Simulation summary

Crystal  Space group  Functional  Result  observed
BiInNaCs  R3m  DFT (LDA)  hole effective mass (harmonic mean over directions) 0.338 mₑ  -
Sc4ZrHg  P4/mmm  hybrid DFT (HSE06)  electronic density of states near the Fermi level (within about 0.2 eV) 1.090 states/eV per atom  -
PbTe  Pm3̄m  DFT-PBEsol  spectral reflectance at 589 nm 62.42 %; real part of the complex refractive index at 589 nm 4.168; extinction coefficient κ (λ = 589 nm) 4.202; real part of the complex refractive index at 193 nm 0.770; extinction coefficient κ (λ = 193 nm) 2.130  PbTe (Fm-3m): refractive index = 5.7 (infrared)
scheelite-type LaAsO₄  -  DFT-PBEsol  computed E_gap 3.92 eV  -